Calculated properties

compound  symmetry  method  result
Li2FeSe2  Ibam  r2SCAN+rVV10  volume per atom 18.5 Å³/atom
AgMg2  Imma, #74  DFT-r2SCAN  D_calc 4.46 g/cm^3; formation energy ΔEcp relative to the most competing phases 33 meV per atom; cohesion energy 2.22 eV/atom; density of states at the Fermi level 0.27 per eV per atom
F6LuNaRb2  Fm-3m, #225  DFT-HSE06  total magnetic moment per atom 0.00 Bohr magnetons per atom
Ir7Si6Ta4  Im-3m, #229  DFT-PBE  D_calc 14.58 g/cm^3; cohesion energy 7.05 eV/atom; density of states at the Fermi level 1.13 per eV per atom